First-principles data

Formula & Space group & System & Functional & Remark & Static k value & experiment \\
\hline
InCd2SbO6 & R3 & - & GGA-PBEsol & doubtful & 15.2 & - \\
AlBaGeH & P3m1 & uniaxial [0001] strain of +1% & GGA-PBEsol & doubtful & 20.3 & - \\
Cd2UO5 & C2/c & (001) in-plane biaxial strain of +3%, no out-of-plane cell relaxation & r²SCAN & - & 16.0 & - \\
TlInCl6 & R-3 & - & SOGGA11 & - & 17.7 & - \\
UH2O4 & Cmce & +3% biaxial strain in the (100) plane & GGA-PBEsol & - & 10.5 & - \\
SnPb2CdS4 & C2/m & - & GGA-PBEsol & doubtful & 109.1 & - \\
RbCN & Pmmn & - & GGA-PBEsol & - & 4.9 & - \\
IrRbS2 & P-3m1 & - & LDA & - & 11.0 & - \\
2H-aluminium phosphide & - & - & GGA-PBEsol & - & 10.6 & AlP (zincblende, F-43m): static permittivity 9.8 (298 K) \\
low cristobalite (silicon dioxide) & - & - & GGA-PBEsol & - & 4.0 & static permittivity 3.81 (cristobalite, ceramic, microwave frequency) \\
Cs3Cl2Br & P-6m2 & uniaxial [0001] strain of +0.8% & GGA-PBEsol & - & 5.9 & - \\
magnesium metatitanate (MgTiO3) & P4mm & - & GGA-PBEsol & - & 14.5 & MgTiO3 (R-3): static permittivity 16 (microwave circulator material) \\
Al2Ga3InN6 & C222 & biaxially strained by -2% in the (001) plane & r²SCAN & - & 9.5 & - \\
Pd2KCs3H4 & Amm2 & - & GGA-PBEsol & doubtful & 12.2 & - \\
TiMgNa2S4 & I-42m & - & GGA-PBEsol & - & 13.0 & - \\
BiLaMg2O6 & R3 & - & GGA-PBEsol & - & 15.8 & - \\
Pb2Sn3O8 & C2/m & - & GGA-PBEsol & - & 13.8 & - \\
elpasolite caesium silver indium chloride & - & - & GGA-PBEsol & doubtful & 9.9 & - \\
CaB2GeO6 & R-3 & - & GGA-PBEsol & - & 9.3 & - \\
zirconium(IV) selenide (ZrSe2) & Pca21 & - & GGA-PBEsol & doubtful & 28.8 & - \\
CuBaSeF & P4/nmm & in the BaCuTeF lattice & GGA-PBEsol & doubtful & 23.8 & - \\
barium tetragermanate (BaGe4O9) & P321 & - & GGA-PBEsol & - & 12.0 & - \\
anatase TiO2 & I41/amd & -3% biaxial strain in the (001) plane & GGA-PBEsol & - & 32.2 & unstrained TiO2 (anatase, I41/amd): static permittivity 31 (average over directions) \\
AlInPAs & Pmm2 & P = 6 GPa & GGA-PBEsol & - & 12.2 & - \\